With PET-OMAD-S (machine-learned potential), we obtain for orthorhombic SnSi11 (Pmm2, orthorhombic) a formation enthalpy of 0.0 eV per atom.
Calculations on rhombohedral Mn2FeMoO6 (R3, rhombohedral) with optB88-vdW (remark: doubtful: it includes the strain energy of another functional's geometry) yield a formation enthalpy of -1.8 eV per atom.
With r²SCAN, we obtain for monoclinic Li2Ba2ZrSe5 (C2/m, monoclinic) a formation enthalpy of -1.9 eV per atom.
With SCAN+rVV10, we obtain for CdTe (P42/mnm) a formation enthalpy of -0.4 eV per atom. When CdTe (β, F-43m) is measured, the formation enthalpy is -100 kJ/mol, or -0.52 eV/atom.
With N12, we obtain for SrCu2Ga (R-3m) a formation enthalpy of -0.2 eV per atom.
With LDA, we obtain for tetragonal ordered Zr0.5Ti0.5PtSi (P-4m2, tetragonal) a formation enthalpy of -1.0 eV per atom.
Calculations on trigonal Mg5CdO6 (P-3m1, trigonal) with rSCAN (remark: doubtful: it includes the strain energy of another functional's geometry) yield a formation enthalpy of -2.7 eV per atom.
Calculations on monoclinic PbSn2Te2Se (C2, monoclinic) with LDA (remark: doubtful: it includes the strain energy of another functional's geometry) yield a formation enthalpy of -0.3 eV per atom.